{"formula": "gas-phase reaction ZrPh(OMe)3 → Zr(OMe)3 + Ph", "xc": "a collision-limit estimate on r2SCAN-D4//PBE0-D3(BJ)", "remark": "not checked against measurements", "upper bound on log10(k∞/s⁻¹) at 200 °C": -15.1, "upper bound on log10(k∞/s⁻¹) at 300 °C": -9.1, "upper bound on log10(k∞/s⁻¹) at 400 °C": -4.8}